Formula; Functional; Remark; Hopping activation energy along the base of the step [eV]
a single Pt adatom at an A step (with a square microfacet) of Zn(0001); DFT-PBEsol; "the same calculation in r2SCAN+rVV10 missed its lab check on barriers; the adatom is metastable, as it's lower once it enters or rearranges the surface; probably depends on the cell's size"; 0.153